Computed values

r2SCAN meta-GGA gives a film with its surfaces parallel to the (001) planes of Ba-Y-Ru compound BaY3Ru (thickness ≈ 13 Å, indices referred to the ordered cell) a calculated band gap of 0.00 eV.

r2SCAN meta-GGA predicts that BSi2P (space group I-42d) has a calculated band gap of 0.56 eV.

DFT (PBEsol) gives the yttrium scandium indium nitride Y5ScIn2N2 (space group I4/mmm, #139) a calculated band gap of 0.00 eV.

HISS gives the Nb-V-Al compound Nb2V3Al (space group P63/mmc, #194) a calculated band gap of 0.00 eV.